At the HISS level, C on Si's site next to a vacancy of O in α-quartz SiO2 (space group P3221) (net spin 1 μB at charge +1 and 0 μB at charge 0, in a metastable form at charge +1) (remark: one charge is never the lowest (negative U); one vibration describes it poorly; such values missed their lab check) shows a S$_{HR}$ in charge state +1, from the geometry of charge state 0 of 160, a 1D effective phonon energy ħΩ, charge +1, +1/0 CCD of 21 meV, a S$_{HR}$ in charge state 0, from the geometry of charge state +1 of 87, a 1D effective phonon energy ħΩ, charge 0, +1/0 CCD of 36 meV and an emission FWHM at 0 K for electron capture in charge state +1 of 0.50 eV.